Simulation summary

According to r²SCAN with spin–orbit coupling, NaPaRb2Se4 (P2/m) has a valence spin splitting of 0.00 meV, a valence spin splitting coefficient α of 0.00 eV Å, a conduction spin splitting of 0.00 meV and a conduction spin splitting coefficient α of 0.00 eV Å.
At the r²SCAN with spin–orbit coupling level, In3O4F (Cc) shows a valence spin splitting of 0.00 meV and a conduction spin splitting of 0.00 meV.
According to r²SCAN with spin–orbit coupling, In3I2Cl (I4/mmm) has a valence spin splitting of 0.00 meV, a valence spin splitting coefficient α of 0.00 eV Å, a conduction spin splitting of 0.00 meV and a conduction spin splitting coefficient α of 0.00 eV Å.
According to r²SCAN with spin–orbit coupling, AuKTe3 (C2/c) has a valence spin splitting of 0.00 meV, a valence spin splitting coefficient α of 0.00 eV Å, a conduction spin splitting of 0.00 meV and a conduction spin splitting coefficient α of 0.00 eV Å.
At the r²SCAN with spin–orbit coupling level, AuCl2K (R-3m) shows a valence spin splitting of 0.00 meV, a valence spin splitting coefficient α of 0.00 eV Å, a conduction spin splitting of 0.00 meV and a conduction spin splitting coefficient α of 0.00 eV Å.
According to r²SCAN with spin–orbit coupling, C8H5F3O2 (P2_1/c) has a valence spin splitting of 0.00 meV, a valence spin splitting coefficient α of 0.00 eV Å, a conduction spin splitting of 0.00 meV and a conduction spin splitting coefficient α of 0.00 eV Å.
At the r²SCAN with spin–orbit coupling level, Zr2ON2 (P1) shows a valence spin splitting of 5 meV and a conduction spin splitting of 0.00 meV.
At the r²SCAN with spin–orbit coupling level, BGa3Ge3H4Na4O12 sodalite shows a valence spin splitting of 0.00 meV and a conduction spin splitting of 0.00 meV.